Calculations on intermetallic AuCu3In2 [#38] with MACE-MPA-0 (machine-learned potential) yield a ΔH_f of 0.00 eV per atom.
Calculations on hafnium niobium carbide (Hf3NbC4) [#221] with LAK yield a ΔH_f of -0.97 eV per atom.
Calculations on rubidium calcium magnesium fluoride (Rb2CaMgF6) [#225] with SevenNet-0+D3(BJ) (machine-learned potential) yield a ΔH_f of -3.43 eV per atom.
Calculations on β-V2O5 [P21/m] with r2SCAN (remark: doubtful: it includes the strain energy of another functional's geometry) yield a ΔH_f of -2.45 eV per atom. In the lab, V2O5 (Pmmn) shows a formation enthalpy of -373 kcal/mol, or -2.31 eV/atom (298 K).
Calculations on rubidium tin antimonide (RbSnSb) [#160] with HSE06 yield a ΔH_f of -0.37 eV per atom.
With PBEsol, we obtain for Hf2ZrN [C2] a ΔH_f of -1.03 eV per atom.
Calculations on palladium silicide (Pd2Si) [#166] with MACE-MPA-0 (machine-learned potential) yield a ΔH_f of -0.60 eV per atom. In experiments on Pd2Si (P-62m), the formation enthalpy is -0.8297 eV/atom.
Calculations on cadmium zinc oxide (Cd4ZnO5) [#79] with PBEsol yield a ΔH_f of -1.10 eV per atom.